Simulation summary

formula	system	theory	remark	reactive adsorption energy from the gas (negative if exothermic) [eV]
EtOH adsorbed on bare amorphous HfO2	coverage 0.84 per nm², reacted: split into C2H5O (on Hf) and H (on O), 1 O-H bond opened	HSE06-D3//r2SCAN+rVV10	not checked against measurements; one small patch, and a learned potential made the glass; other products may be lower	-2.11
Zr(NMe2)4 adsorbed on bare TiN(111), ending in Ti	coverage 0.68 per nm², reacted: split into ZrC8H22N4 (on Ti) and 2 × H (on Ti), 2 C-H bonds opened	rev-vdW-DF2	the same calculation in r2SCAN+rVV10 missed its lab check; other products may be lower	-7.90
Si2H6 on the rutile TiO2 (110) surface, bare	coverage 0.87 per nm², reacted: split into 2 × SiH3 (on O), 1 Si-Si bond opened	HSE06-D3//r2SCAN+rVV10	not checked against measurements; electrons probably enter the slab's conduction band, so it's sensitive to the cell and method; depends on the slab's thickness; other products may be lower	-2.20
OH adsorbed on GaAs(100)-(2×2), ending in As dimers with one H each	coverage 0.78 per nm², reacted: OH2 (with H from the surface, unbound)	r2SCAN+rVV10	not checked against measurements; other products may be lower	-2.51